Calculated properties

[hybrid DFT (HSE06)] KClF6 (R-3): calculated VBM–CBM gap = 4.48 eV
[r²SCAN+rVV10] GeSb2Se5 (C2/m): formation enthalpy = -0.13 eV per atom
[r²SCAN+U+rVV10] CoSbPO6 (P312): mean atomic volume = 10.1 Å³ per atom
[DFT (r2SCAN)] Mo2MgB2 (Cmmm): mass density = 6.63 g/cm^3, decomposition energy ΔEd (compound minus competing phases) = 154 meV atom⁻¹, cohesive energy of the solid = 5.34 eV per atom, N(EF) = 0.60 per eV per atom
[B3LYP] TaThN3 (Pnma): calculated direct gap Eg^dir = 3.69 eV, mass density = 9.12 g/cm^3
[r²SCAN+rVV10] Mg3BiO5 (P1): magnetic moment per atom = 0.00 μB/atom
[r²SCAN+rVV10] BiInHfSe (P3m1): mass density = 9.17 g/cm^3, decomposition energy ΔEd (compound minus competing phases) = 216 meV atom⁻¹, cohesive energy of the solid = 4.14 eV per atom, N(EF) = 0.63 per eV per atom
[r²SCAN+rVV10] La2PtO5 (C2/m): magnetic moment per atom = 0.00 μB/atom
[DFT (r2SCAN)] VPd5 (P4/mmm): magnetic moment per atom = 0.00 μB/atom
[DFT (r2SCAN)] NbMnSi (Pnma): largest local moment = 2.39 μB, saturation magnetisation μ_0M_s = 0.58 T, magnitude of the spin polarisation P at the Fermi energy = 27 %, ferromagnetic stabilization energy relative to the lowest competing magnetic order = 41 meV per magnetic atom
[DFT (r2SCAN)] orthorhombic NbCaO3 (111) surface: E_surf = 1.50 J/m²
[DFT (r2SCAN)] AuCd2TlS4 (I4/m): mass density = 6.59 g/cm^3, decomposition energy ΔEd (compound minus competing phases) = 96 meV atom⁻¹, cohesive energy of the solid = 2.87 eV per atom